First-principles data

r²SCAN+rVV10//rev-vdW-DF2 predicts that the reaction 2 RuCp2(g) + 3 SiH4(g) → Ru2Si3(s) + 2 CpH(g) + 5 C2H4(g) (remark: this method missed its lab check, putting depositions too far uphill) has an electronic energy change of the reaction, ΔE of -3.80 eV, a ΔG_rxn (200 °C, each gas at 1 bar) of -5.10 eV, a ΔG_rxn (300 °C, each gas at 1 bar) of -5.50 eV and a ΔG_rxn (400 °C, each gas at 1 bar) of -5.89 eV.

r²SCAN+rVV10//rev-vdW-DF2 predicts that the heterogeneous reaction Mo(PF3)6(gas) + 2 SiHCl3(gas) + 2 H2(gas) → MoSi2(solid) + 6 PF3(gas) + 6 HCl(gas) (remark: this method missed its lab check, putting depositions too far uphill) has an electronic energy change of the reaction, ΔE of 7.60 eV, a ΔG_rxn (200 °C, each gas at 1 bar) of 1.92 eV, a ΔG_rxn (300 °C, each gas at 1 bar) of 0.83 eV and a ΔG_rxn (400 °C, each gas at 1 bar) of -0.24 eV.

r²SCAN+rVV10//rev-vdW-DF2 predicts that the reaction Rh(CH2CHCHCH2)Cp(g) + 47/4 O2(g) → Rh(s) + 9 CO2(g) + 11/2 H2O(g) (remark: this method missed its lab check, putting depositions too far uphill) has an electronic energy change of the reaction, ΔE of -49.57 eV, a ΔG_rxn (200 °C, each gas at 1 bar) of -50.13 eV, a ΔG_rxn (300 °C, each gas at 1 bar) of -50.32 eV and a ΔG_rxn (400 °C, each gas at 1 bar) of -50.52 eV.

r²SCAN+rVV10//rev-vdW-DF2 predicts that the reaction Ru(CH3)Cp(CO)2(g) + 6 (CH3)2NNH2(g) → Ru(s) + 6 CH3NCH2(g) + 6 HCN(g) + 2 CO(g) + 10 H2(g) (remark: this method missed its lab check, putting depositions too far uphill) has an electronic energy change of the reaction, ΔE of 14.29 eV, a ΔG_rxn (200 °C, each gas at 1 bar) of -0.43 eV, a ΔG_rxn (300 °C, each gas at 1 bar) of -2.87 eV and a ΔG_rxn (400 °C, each gas at 1 bar) of -5.34 eV.

rev-vdW-DF2 predicts that the reaction IrCp(CO)2(g) + 1/6 (CH3)3CNH2(g) → Ir(s) + CpH(g) + 1/6 CH3CCH(g) + 1/6 HCN(g) + 2 CO(g) (remark: this method missed its lab check, putting depositions too far uphill) has an electronic energy change of the reaction, ΔE of 2.08 eV, a ΔG_rxn (200 °C, each gas at 1 bar) of 0.37 eV, a ΔG_rxn (300 °C, each gas at 1 bar) of 0.05 eV and a ΔG_rxn (400 °C, each gas at 1 bar) of -0.26 eV.

rev-vdW-DF2 gives the reaction Co(CH2CHCH2)(CO)3(g) + 2/3 Si3H8(g) → CoSi2(s) + 1/2 C2H4(g) + C2H2(g) + 3 CO(g) + 19/6 H2(g) (remark: this method missed its lab check, putting depositions too far uphill) an electronic energy change of the reaction, ΔE of 2.99 eV, a ΔG_rxn (200 °C, each gas at 1 bar) of -1.08 eV, a ΔG_rxn (300 °C, each gas at 1 bar) of -1.82 eV and a ΔG_rxn (400 °C, each gas at 1 bar) of -2.57 eV.

RPBE//rev-vdW-DF2 gives the reaction Mo(acac)3(g) + 18 N2O(g) → Mo(s) + 9 CO2(g) + 6 CO(g) + 21/2 H2(g) + 18 N2(g) (acac: acetylacetonate) (remark: this method missed its lab check, putting depositions too far uphill) an electronic energy change of the reaction, ΔE of -33.43 eV, a ΔG_rxn (200 °C, each gas at 1 bar) of -53.12 eV, a ΔG_rxn (300 °C, each gas at 1 bar) of -56.55 eV and a ΔG_rxn (400 °C, each gas at 1 bar) of -60.03 eV.

r²SCAN+rVV10//rev-vdW-DF2 predicts that the reaction Rh(C2H4)2Cp(g) + AlI3(g) + 1/2 H2(g) → RhAl(s) + CpH(g) + 2 C2H4(g) + 3/2 I2(g) (remark: this method missed its lab check, putting depositions too far uphill) has an electronic energy change of the reaction, ΔE of 1.15 eV, a ΔG_rxn (200 °C, each gas at 1 bar) of -0.26 eV, a ΔG_rxn (300 °C, each gas at 1 bar) of -0.55 eV and a ΔG_rxn (400 °C, each gas at 1 bar) of -0.82 eV.

rev-vdW-DF2 gives the reaction PtCl2(CO)2(g) + 2 SiH3N(CH3)2(g) → PtSi(s) + 2 CH3NCH2(g) + SiCl2(g) + 2 CO(g) + 4 H2(g) (remark: this method missed its lab check, putting depositions too far uphill) an electronic energy change of the reaction, ΔE of 2.40 eV, a ΔG_rxn (200 °C, each gas at 1 bar) of -1.94 eV, a ΔG_rxn (300 °C, each gas at 1 bar) of -2.72 eV and a ΔG_rxn (400 °C, each gas at 1 bar) of -3.50 eV.

RPBE//rev-vdW-DF2 gives the reaction 49/6 NiAl(s) + Ni(CO)4(g) → 11/6 Ni5Al3(s) + 4/3 Al2O3(s) + 4 C(s) (remark: this method missed its lab check, putting depositions too far uphill) an electronic energy change of the reaction, ΔE of -9.69 eV, a ΔG_rxn (200 °C, each gas at 1 bar) of -7.66 eV, a ΔG_rxn (300 °C, each gas at 1 bar) of -7.27 eV and a ΔG_rxn (400 °C, each gas at 1 bar) of -6.86 eV.

optB88-vdW//rev-vdW-DF2 gives the reaction RhH(PF3)4(g) + SiCl4(g) + 3/2 H2(g) → RhSi(s) + 4 PF3(g) + 4 HCl(g) (remark: this method missed its lab check, putting depositions too far uphill) an electronic energy change of the reaction, ΔE of 3.47 eV, a ΔG_rxn (200 °C, each gas at 1 bar) of -0.13 eV, a ΔG_rxn (300 °C, each gas at 1 bar) of -0.82 eV and a ΔG_rxn (400 °C, each gas at 1 bar) of -1.50 eV.

optB88-vdW//rev-vdW-DF2 gives the reaction 3/2 TiSi2(s) + Si2Cl6(g) → 5 Si(s) + 3/2 TiCl4(g) (remark: this method missed its lab check, putting depositions too far uphill) an electronic energy change of the reaction, ΔE of -1.12 eV, a ΔG_rxn (200 °C, each gas at 1 bar) of -1.50 eV, a ΔG_rxn (300 °C, each gas at 1 bar) of -1.57 eV and a ΔG_rxn (400 °C, each gas at 1 bar) of -1.64 eV.

rev-vdW-DF2 predicts that the reaction 3 Ir(CH2CHCH2)(CO)3(g) + 15 SiH2I2(g) → Ir3Si5(s) + 10 SiHI3(g) + 3 CH3CHCH2(g) + 9 CO(g) + 17/2 H2(g) (remark: this method missed its lab check, putting depositions too far uphill) has an electronic energy change of the reaction, ΔE of -1.79 eV, a ΔG_rxn (200 °C, each gas at 1 bar) of -9.26 eV, a ΔG_rxn (300 °C, each gas at 1 bar) of -10.70 eV and a ΔG_rxn (400 °C, each gas at 1 bar) of -12.15 eV.

r²SCAN+rVV10//rev-vdW-DF2 gives the reaction Co(CO)3(NO)(g) + Al(CH3)3(g) → CoAl(s) + HCN(g) + 4 CO(g) + 5/2 H2(g) + CH3(g) (remark: this method missed its lab check, putting depositions too far uphill) an electronic energy change of the reaction, ΔE of 4.91 eV, a ΔG_rxn (200 °C, each gas at 1 bar) of 0.26 eV, a ΔG_rxn (300 °C, each gas at 1 bar) of -0.55 eV and a ΔG_rxn (400 °C, each gas at 1 bar) of -1.36 eV.

r²SCAN+rVV10//rev-vdW-DF2 gives the reaction Ni(iPr-amd)2(g) + 4 SiH2I2(g) → NiSi2(s) + 2 CH3CH(CH3)NC(CH3)NC(CH3)CH3(g) + 2 SiI4(g) + 5 H2(g) (iPr-amd: N,N'-diisopropylacetamidinate) (remark: this method missed its lab check, putting depositions too far uphill) an electronic energy change of the reaction, ΔE of -0.28 eV, a ΔG_rxn (200 °C, each gas at 1 bar) of -3.01 eV, a ΔG_rxn (300 °C, each gas at 1 bar) of -3.48 eV and a ΔG_rxn (400 °C, each gas at 1 bar) of -3.97 eV.

optB88-vdW//rev-vdW-DF2 gives the reaction 13/2 RhSi(s) + Rh(acac)(CO)2(g) → 3/2 Rh5Si3(s) + 2 SiO2(s) + 21/4 C(s) + 7/4 CH4(g) (acac: acetylacetonate) (remark: this method missed its lab check, putting depositions too far uphill) an electronic energy change of the reaction, ΔE of -11.12 eV, a ΔG_rxn (200 °C, each gas at 1 bar) of -10.94 eV, a ΔG_rxn (300 °C, each gas at 1 bar) of -10.90 eV and a ΔG_rxn (400 °C, each gas at 1 bar) of -10.84 eV.

optB88-vdW//rev-vdW-DF2 predicts that the reaction 12 Al(CH3)2Cl(g) + ScI3(g) → Al3Sc(s) + 6 Al(CH3)Cl2(g) + 3 AlI(g) + 18 CH3(g) (remark: this method missed its lab check, putting depositions too far uphill) has an electronic energy change of the reaction, ΔE of 36.81 eV, a ΔG_rxn (200 °C, each gas at 1 bar) of 26.62 eV, a ΔG_rxn (300 °C, each gas at 1 bar) of 24.85 eV and a ΔG_rxn (400 °C, each gas at 1 bar) of 23.08 eV.

r²SCAN+rVV10//rev-vdW-DF2 gives the reaction 5 Ni(CH2CHCH2)2(g) + 3/2 [AlCl3]2(g) → Ni5Al3(s) + 11/2 C2H4(g) + 19/2 C2H2(g) + 9 HCl(g) (remark: this method missed its lab check, putting depositions too far uphill) an electronic energy change of the reaction, ΔE of 27.80 eV, a ΔG_rxn (200 °C, each gas at 1 bar) of 13.62 eV, a ΔG_rxn (300 °C, each gas at 1 bar) of 11.02 eV and a ΔG_rxn (400 °C, each gas at 1 bar) of 8.43 eV.

RPBE//rev-vdW-DF2 gives the reaction Ta(N(CH3)2)5(g) + 3 Al(CH3)3(g) + 2 H2(g) → Al3Ta(s) + 5 CH3NCH2(g) + 9 CH4(g) (remark: this method missed its lab check, putting depositions too far uphill) an electronic energy change of the reaction, ΔE of -2.40 eV, a ΔG_rxn (200 °C, each gas at 1 bar) of -7.22 eV, a ΔG_rxn (300 °C, each gas at 1 bar) of -8.20 eV and a ΔG_rxn (400 °C, each gas at 1 bar) of -9.15 eV.

rev-vdW-DF2 predicts that the reaction Cu(hfac)(vtms)(g) + 3 AlH3(N(CH3)3)(g) → CuAl2(s) + AlH2(hfac)(g) + vtms(g) + 3 N(CH3)3(g) + 7/2 H2(g) (hfac: hexafluoroacetylacetonate, vtms: vinyltrimethylsilane, SiC5H12) (remark: this method missed its lab check, putting depositions too far uphill) has an electronic energy change of the reaction, ΔE of -1.43 eV, a ΔG_rxn (200 °C, each gas at 1 bar) of -4.45 eV, a ΔG_rxn (300 °C, each gas at 1 bar) of -5.03 eV and a ΔG_rxn (400 °C, each gas at 1 bar) of -5.61 eV.

RPBE//rev-vdW-DF2 predicts that the reaction RuH2(PF3)4(g) + SiH3N(CH3)2(g) → RuSi(s) + 4 PF3(g) + CH3NCH2(g) + 3 H2(g) (remark: this method missed its lab check, putting depositions too far uphill) has an electronic energy change of the reaction, ΔE of 1.64 eV, a ΔG_rxn (200 °C, each gas at 1 bar) of -2.90 eV, a ΔG_rxn (300 °C, each gas at 1 bar) of -3.73 eV and a ΔG_rxn (400 °C, each gas at 1 bar) of -4.56 eV.

r²SCAN+rVV10//rev-vdW-DF2 gives the reaction Ti(CH3CH(CH3)O)4(g) + 3 Al(C2H5)3(g) → Al3Ti(s) + 4 CH3C(CH3)O(g) + 9 C2H4(g) + 13/2 H2(g) (remark: this method missed its lab check, putting depositions too far uphill) an electronic energy change of the reaction, ΔE of 14.99 eV, a ΔG_rxn (200 °C, each gas at 1 bar) of 2.97 eV, a ΔG_rxn (300 °C, each gas at 1 bar) of 0.88 eV and a ΔG_rxn (400 °C, each gas at 1 bar) of -1.21 eV.

RPBE//rev-vdW-DF2 predicts that the reaction 31 Ni(tmeda)Cl2(g) + 6 Si2Cl6(g) + 49 H2(g) → Ni31Si12(s) + 31 tmeda(g) + 98 HCl(g) (tmeda: tetramethylethylenediamine) (remark: this method missed its lab check, putting depositions too far uphill) has an electronic energy change of the reaction, ΔE of 14.07 eV, a ΔG_rxn (200 °C, each gas at 1 bar) of -25.78 eV, a ΔG_rxn (300 °C, each gas at 1 bar) of -33.41 eV and a ΔG_rxn (400 °C, each gas at 1 bar) of -40.96 eV.

r²SCAN+rVV10//rev-vdW-DF2 predicts that the reaction 12 CoSi2(s) + Co(Me-amd)2(g) → Si3N4(s) + 13 CoSi(s) + 8 SiC(s) + 9 H2(g) (Me-amd: N,N'-dimethylacetamidinate) (remark: this method missed its lab check, putting depositions too far uphill) has an electronic energy change of the reaction, ΔE of -11.09 eV, a ΔG_rxn (200 °C, each gas at 1 bar) of -16.03 eV, a ΔG_rxn (300 °C, each gas at 1 bar) of -16.67 eV and a ΔG_rxn (400 °C, each gas at 1 bar) of -17.30 eV.